Calculated properties

a mean-field microkinetic model on optB88-vdW//rev-vdW-DF2 (worse than guessing on published processes) gives thermal ALD of NiAl on Al-terminated NiAl(100) using Ni(CO)4 and then AlH(CH3)2 (doses: 10 Pa for 2 s then 100 Pa for 10 s, with 5 s purges) (remark: this model missed its lab check; growth from the precursor alone may be false; the model has no sink for the precursor's carbon, so any that stays limits growth; saturation is unsure, as dense layers rebuild the surface; the cycles deposit an excess of the co-reactant's metal, with solid C favoured; the co-reactant alone keeps depositing its own metal) a net Al deposition per ALD cycle at 400 °C of 63000 atoms/nm² and a net Ni deposition per ALD cycle at 400 °C of 0.00 atoms/nm².
a mean-field microkinetic model on optB88-vdW//rev-vdW-DF2 (worse than guessing on published processes) predicts that thermal ALD of ZrAl3 on Al-terminated D023-ZrAl3(110) from ZrCpCl3, then AlCl3, then H2 (doses: 10 Pa for 2 s then 100 Pa for 10 s then 100 Pa for 10 s, with 5 s purges) (remark: this model missed its lab check; the model has no sink for the precursor's carbon, so any that stays limits growth; etching, with solid C favoured; that may be false, as this functional puts deposition too far uphill; the amount may depend on the film's assumed reach) has a net Al deposition per ALD cycle at 400 °C of -11 atoms/nm² and a net Zr deposition per ALD cycle at 400 °C of -3.8 atoms/nm².
a mean-field microkinetic model on rev-vdW-DF2 (worse than guessing on published processes) predicts that thermal ALD of Ni2Al3 on Al-terminated Ni2Al3(10-11) using Ni(PF3)4 and then AlH(CH3)2 (doses: 10 Pa for 2 s then 100 Pa for 10 s, with 5 s purges) (remark: this model missed its lab check; the cycles deposit an excess of the co-reactant's metal, with solid C favoured; the co-reactant alone keeps depositing its own metal; not yet steady) has a net Al deposition per ALD cycle at 200 °C of 69000 atoms/nm² and a net Ni deposition per ALD cycle at 200 °C of 0.00 atoms/nm².
a mean-field microkinetic model on rev-vdW-DF2 (worse than guessing on published processes) gives thermal ALD of CuAl2 on Al/Cu-terminated θ-CuAl2(101) from [Cu(Me-amd)]2, then AlH(CH3)2 (doses: 10 Pa for 2 s then 100 Pa for 10 s, with 5 s purges, Me-amd: N,N'-dimethylacetamidinate) (remark: this model missed its lab check; growth from the precursor alone may be false; the precursor already loosens a ligand as it lands; the model has no sink for the precursor's carbon, so any that stays limits growth; saturation is unsure, as dense layers rebuild the surface; the cycles deposit an excess of the co-reactant's metal, off the film's composition, with solid AlN favoured; the amount may depend on the film's assumed reach; the co-reactant alone keeps depositing its own metal) a net Al deposition per ALD cycle at 100 °C of 430 atoms/nm², a net Cu deposition per ALD cycle at 100 °C of 12 atoms/nm², a net Al deposition per ALD cycle at 300 °C of 1.6e+06 atoms/nm² and a net Cu deposition per ALD cycle at 300 °C of 15 atoms/nm².